| compound | symmetry | theory | result |
|---|---|---|---|
| C18H16Cl2N2O10 | P-1 | r2SCAN+rVV10 | modulus of the chlorine nuclear quadrupole coupling e²Qq/h 72.5 MHz; highest zero-field quadrupole resonance frequency of the Cl nuclei 36.5 MHz |
| Ni6Cu2Al | P4_2/mnm | r2SCAN meta-GGA | modulus of the aluminum nuclear quadrupole coupling e²Qq/h 2.17 MHz; highest zero-field quadrupole resonance frequency of the Al nuclei 0.641 MHz |